Computed values

We ran RPBE on S diffusion along the Σ3(111)[1-10] symmetric tilt GB in fcc Ir (remark: the same calculation in r2SCAN missed its lab check; the defect probably lies lower away from the boundary) and found that its segregation energy referenced to the solute's lowest-energy site in bulk Ir (negative values favor segregation) is -0.19 eV.